DFT results

When the S_Si–Se_Si center in Si (charge +2, C3v symmetry) is calculated with r2SCAN meta-GGA, the mean bond length d_S–Si from the defect S to its 3 nearest Si atoms (64-atom host supercell, 1×1×1 k-mesh) is 2.283 Å and the total spin moment m_spin is 0 Bohr magnetons.